Simulation summary

1. Au (Fm-3m), Cl diffusing interstitially, under 1 bar each of HCl and H2, as if the solution stayed dilute and no compound formed: PBEsol + harmonic transition-state theory on rescaled r2SCAN geometries and vibrations (remark: not checked against measurements; the small cell strains the interstitial, raising its energy; the small cell strains the saddle, raising its energy; the barrier differs much at the rougher settings that chose the path) base-10 logarithm of the permeability in atoms per meter per second at 100 °C -46.2, base-10 logarithm of the permeability in atoms per meter per second at 400 °C -17.5, base-10 logarithm of the permeability in atoms per meter per second at 800 °C -4.2
2. the transition state in the aqueous cleavage of the B-F bond of [BF3-F]⁻ by water (helped by HF), 3 further explicit waters, etchant at 1 mol/L, direct path with no adduct; at this point: B-O forms, B-F breaks and 3 H transfers: ωB97M-V/SMD//B3LYP-D4 Wiberg index of the scissile B–F bond to the leaving group 0.15, intrinsic atomic orbital (IAO) charge on the B center 1.15 e, charge of the departing F atom in the intrinsic atomic orbital basis -0.59 e, Wiberg bond index of the forming B–O bond 0.14
3. amorphous In-Ga-Zn oxide (In:Ga:Zn = 5:1:6), Ga atom (bonded to 5 O; to 4 O without the defect; 3.46 Å from the defect) at an O vacancy holding one H (charge -1; as H on metal; the missing O was bonded to 4 Zn; nearest metals Zn at 1.8 Å, Zn at 1.9 Å, Zn at 2.1 Å, Zn at 2.1 Å and Ga at 3.5 Å): DFT-r2SCAN (remark: not checked against measurements; a learned potential made the glass; it may ionize in a larger cell; metals trap two of the electrons, and in HSE06 such forms are almost never as stable as charge +1; without the cell's charged background, about 0.2 eV higher per unit of positive charge; with the core hole its sign may differ) initial-state Ga 1s binding energy relative to the average for gallium in the defect-free film -0.31 eV, Ga 1s BE shift (initial state only, same atom, defective minus pristine) -0.13 eV
4. ZrN (100) surface, bare before adsorption, with 14.3 × 10¹⁴ O atoms/cm² adsorbed, removal of one surface atom as ZrO2(g), 0.84 nm² cell: r2SCAN+rVV10 (remark: not checked against measurements; a rebuilt layer, which a real surface needn't reach; an upper bound; the slab may be too thin) removal energy at the easiest site found, with any ligands taken from the surface 9.02 eV
5. gas-phase abstraction Ir(acac)3 + CH3 → Ir(CH3C(O)CHC(CH2)O)(acac)2 + CH4, acac: acetylacetonate: transition-state theory with Eckart tunneling on PBE0-D3(BJ)//ωB97X-D3(BJ) (remark: not checked against measurements) log₁₀ of the second-order rate constant (cm³ molecule⁻¹ s⁻¹) in the infinite-pressure limit at 100 °C -15.6, log₁₀ of the second-order rate constant (cm³ molecule⁻¹ s⁻¹) in the infinite-pressure limit at 200 °C -15.2, log₁₀ of the second-order rate constant (cm³ molecule⁻¹ s⁻¹) in the infinite-pressure limit at 300 °C -14.8, log₁₀ of the second-order rate constant (cm³ molecule⁻¹ s⁻¹) in the infinite-pressure limit at 400 °C -14.5
6. amorphous indium gallium zinc oxide with an atomic ratio of In:Ga:Zn = 10:1:1, In atom (bonded to 6 O at 2.07 to 2.53 Å), defect-free, quenched sample 7: HSE06 on r2SCAN geometries (remark: such values missed their lab check, which had only other elements; a learned potential made the glass; the sign means little, as η is near 1) ¹¹⁵In NMR quadrupolar coupling parameter C_Q -315 MHz
7. In-Ga-O in the amorphous phase (In:Ga at. ratio 1:5), O atom (bonded to 1 In and 2 Ga; 3.35 Å from the defect) at an O vacancy (charge +2; the missing O was bonded to 3 Ga; nearest metals Ga at 1.6 Å, Ga at 2.0 Å, Ga at 2.1 Å, In at 2.9 Å and Ga at 3.6 Å): DFT-r2SCAN (remark: such values missed their lab check; a learned potential made the glass; the sign means little, as η is near 1) C_Q (e²qQ/h) of ¹⁷O -3.62 MHz, asymmetry η$_Q$ of the quadrupole coupling tensor 1
8. amorphous indium gallium zinc oxide with an atomic ratio of In:Ga:Zn = 5:1:3, mean spectrum of 8 random O atoms, defect-free, quenched sample 6, 1 eV broadening, energy scale calibrated to ZnO's measured peak: LAK with a full core hole on r2SCAN geometries (remark: such values missed their lab check; a learned potential made the glass) O K-edge absorption threshold (taken at a cross-section of 0.25 Mb) 531.63 eV, center of mass of the O K-edge XAS spectrum between 528 and 548 eV 538.48 eV, O K-edge XANES peak energy (peak 1 of 2) 534.1 eV, energy of the 2nd of 2 peaks in the O K-edge XANES 537.6 eV
9. amorphous indium gallium zinc oxide with an atomic ratio of In:Ga:Zn = 2:3:1, O atom (of a hydroxyl; neighbours Ga at 2.18 Å (which has 5 O), In at 2.21 Å (6 O), In at 2.45 Å (4 O); H at 0.971 Å; 0.97 Å from the defect) at interstitial H (charge -1; as a hydroxyl; nearest metals Ga at 2.5 Å, In at 2.7 Å, Ga at 2.9 Å, In at 2.9 Å and Ga at 3.1 Å): DFT-r2SCAN (remark: not checked against measurements; a learned potential made the glass; metals trap two of the electrons, and in HSE06 such forms are almost never as stable as charge +1; without the cell's charged background, about 0.2 eV higher per unit of positive charge; with the core hole its sign may differ) initial-state O 1s binding energy relative to the average for oxygen in the defect-free film 0.46 eV, O 1s BE shift (initial state only, same atom, defective minus pristine) 0.38 eV
10. Ni at the fcc Cu Σ17(410)[001] symmetric tilt grain boundary, substituting for Cu 1.5 Å from the boundary plane, one solute atom per 0.79 nm²: DFT-r2SCAN (remark: this method missed its lab check) segregation energy from substitutional solution in bulk copper (negative when the solute is bound) 0.04 eV
11. wurtzite ZnO with Li on 8.33% of the cation sites and Sc on 8.33% of the cation sites, stress-free, one quasi-random Zn40Li4Sc4O48 cell, uniform polarization reversal through the layered hexagonal structure: r2SCAN+rVV10 mean anion displacement relative to the cations 1.123 Å, effective anion charge averaged over the switching path -2.01 e
12. sphalerite SeZn, V$_{Zn}$–Cl$_{Se}$, charge -1, atom: Se with 3 Zn at 2.38 to 2.40 Å, 2.3 Å from the defect: HSE06 ΔSCF on r2SCAN geometries (remark: such values missed their lab check, which had only other elements) change in selenium 3d binding energy from its perfect-crystal value -1.08 eV
13. reaction Ni(CH2CHCH2)Cp(g) + 8 HCOOH(g) → Ni(s) + 16 CO(g) + 13 H2(g): ωB97M-V with measured sublimation enthalpies (remark: this method missed its lab check) 298 K reaction enthalpy 10.76 eV
14. diamond-cubic Ge (Fd-3m), Al on Ge's site next to N on Ge's site, net spin 1 μB at charge -1 and 0 μB at charge -2: DD-r2SCAN (remark: one charge is never the lowest (negative U); such values missed their lab check) optical ionization energy (vertical) for electron detrapping from charge -2 0.53 eV, vertical luminescence energy for valence-band hole capture, initial defect charge -2 0.18 eV
15. free-standing (001) slab of monoclinic (P21/c) Hf$_{0.5}$Zr$_{0.5}$O$_2$ with 6 cation layers, Hf and Zr in alternate planes, 2×1 cell, bare, doped with 1 Sr for Hf and 1 O vacancy per 53 Å² cell, dopants in the outermost cation layer at the face with the lower vacuum level before doping: one-shot HSE06 on r2SCAN+rVV10 orbitals and geometries (remark: the same calculation in r2SCAN+rVV10 missed its lab check; includes a lasting rearrangement of the host) dopant segregation energy referenced to the mid-film site, negative when segregation is favored -2.473 eV per Sr
16. monoclinic ZrO2 (P21/c), Cl on O's site next to N on O's site, charge -1, spin 1/2, on the O site with 4 Zr at a mean 2.21 Å and the O site with 3 Zr at a mean 2.09 Å, about C1 symmetry, nucleus: Zr with 6 O at 2.10 to 2.28 Å and 1 Cl at 2.42 Å, with the most spin: DFT-HSE06 (remark: not checked against measurements) quadrupole interaction constant eQV_zz/h for zirconium-91 -24.0 MHz, asymmetry of the EFG tensor 0.38
17. 4H-SiC (P63mc), Be on Si's site next to Ti on Si's site, on the hexagonal site of Si and the quasi-cubic site of Si, net spin 2 μB at charge 0 and 1 μB at charge -1: HISS (remark: the spin is unsure) ΔQ (0/-1) 1.11 amu^½ Å, largest atomic displacement between the 0 and -1 charge states 0.24 Å
18. α-cristobalite SiO$_2$(101) slab bearing 4.9 single silanols (≡Si-OH) per square nanometer of surface, band of the Si-O stretch of O bonded to Hf and Si (mixed with the Hf-O stretch of O bonded to Hf and Si; one mode per cell) at the reacting site before the step Hf-O-H* + Zr(NMe2)4 → Hf-O-Zr(NMe2)3* + HNMe2 (earlier: HfCl4 binds at O-H and loses Cl as HCl, then H2O replaces the grafted group's Cl with OH, releasing HCl (three times)), 1.6 nm² cell: r2SCAN+rVV10 (remark: such values missed their lab check in r2SCAN+rVV10) harmonic frequency 1051 cm⁻¹, vibrational wavenumber in the harmonic approximation with hydrogen exchanged for deuterium 1045 cm⁻¹
19. Si:Mg (Fd-3m, [Mg] = 7.7×10²⁰ cm⁻³, 1.56% of Si sites), periodic array of neutral dopants, at the undoped r2SCAN lattice, no spin-orbit coupling: TASK on r2SCAN geometries (remark: not checked against measurements; its carriers are neither clearly free nor bound; the valence band edge is ill-defined) ΔE on doping, lowest split VBM level (minority spin) -0.432 eV, spectral weight of the lowest-energy component of the split valence band maximum in the minority-spin channel 42 %, ΔE on doping, 2nd-lowest split VBM level (minority spin) 0.504 eV, minority-spin spectral weight of the second-lowest VBM sublevel 55 %
20. Ga dangling bond with three N back-bonds and added SH near the Si$_3$N$_4$ interface on the polar faces of GaN, 0.6 Å into the GaN from interface 1, the Ga face, (0001), of GaN against Si3N4: DFT-HSE06 (remark: one site in one model; the passivant also bonds to other atoms; its depth differs with its charge) integrated spin density in charge state +2 0.00 μ_B
21. fluorinated bixbyite In$_2$O$_3$(111) with 3.4 bridging F per nm², recoil ejection of F from the surface, kick 50° from the outward normal at a random open azimuth to the F atom, which has 2 F-In bonds to the surface and is outermost, 1.78 nm² cell at 0 K: DFT-r2SCAN (remark: not checked against measurements) unrelaxed binding energy of F (cost of removal as a neutral atom, all atoms fixed) 5.19 eV
22. In-Zn-O in the amorphous phase (In:Zn at. ratio 2:1), In atom (bonded to 5 O; 3.56 Å from the defect) at interstitial H (charge +1; as a hydroxyl; nearest metals In at 2.6 Å, In at 2.6 Å, In at 2.6 Å, In at 2.7 Å and Zn at 2.8 Å): DFT-r2SCAN (remark: not checked against measurements; a learned potential made the glass; includes a lasting rearrangement of the glass; without the cell's charged background, about 0.2 eV higher per unit of positive charge; with the core hole its sign may differ) initial-state In 1s binding energy relative to the average for indium in the defect-free film 0.12 eV, In 1s BE shift (initial state only, same atom, defective minus pristine) 0.00 eV
23. vacant O site in amorphous Sn–Zn oxide (Sn:Zn = 1:2): HISS (remark: a learned potential made the glass; leaves out levels buried in the valence band; some of its traps are shallow in r2SCAN, and may ionise in a larger cell) standard deviation over sites of the occupied Kohn-Sham defect level, charge 0 0.42 eV
24. dissociation of Ir(acac)3* into Ir(acac)2* and acac* on Ir(211) with 4.4 preadsorbed Al atoms per nm², 1.82 nm² cell, acac: acetylacetonate: r2SCAN+rVV10//rev-vdW-DF2 (remark: the same calculation in rev-vdW-DF2 missed its lab check on clean surfaces' barriers; DFT didn't follow the whole path) barrier height from the adsorbed reactant to the transition state 1.31 eV, E$_{TS}$ relative to the gas-phase reactant -2.46 eV